Co$_4$Pt$_2$Ni$_2$AlSi$_3$ (Fmm2); GGA-PBEsol; mean density of states in a window of roughly ±0.4 eV centred on E$_F$: 0.813 states/eV per atom; shear modulus (VRH average): 59.74 GPa; Young's modulus (Voigt–Reuss–Hill average): 162.5 GPa; ω$_{max}$(Γ) of the simulation cell: 441.4 cm^-1; energy relative to the composition-weighted average of Co$_2$PtNiSi$_2$ and Co$_2$PtNiAl$_2$ in their P$\bar{4}$m2 forms: -6.857 meV per atom; ν (Hill average): 0.360
ZrTi$_3$N$_2$ (Amm2); rSCAN; mean density of states in a window of roughly ±0.4 eV centred on E$_F$: 0.495 states/eV per atom
In3Al3N5As (P3m1); HSE; mean density of states in a window of roughly ±0.4 eV centred on E$_F$: 0.086 states/eV per atom
ScTiRe$_4$ (F$\bar{4}$3m); r²SCAN; mean density of states in a window of roughly ±0.4 eV centred on E$_F$: 0.856 states/eV per atom; ω$_{max}$(Γ) of the simulation cell: 271.4 cm^-1